Simulation summary

r²SCAN-D4/SMD//B3LYP-D4 run on aqueous-phase hydrolysis of the Zr-O linkage by H3O⁺ in the Zr(OH)3-OZr(OH)3 cluster representing ZrO2, 1 M etchant, +4 explicit H2O, hydrolytic cleavage (remark: this method missed its lab check; the change with temperature is unreliable; the metal has fewer neighbors than in many solids, so may react far more easily than its film; the metal may hold too few waters; ωB97M-V's barriers on metals are below measured ones; forms with a further bridge, which can be much lower, were left out) finished: log10 of the Eyring rate per bond in s⁻¹ (80 °C, 1 mol/L of etchant) = 5.7, log10 of the Eyring rate per bond in s⁻¹ (160 °C, 1 mol/L of etchant) = 6.9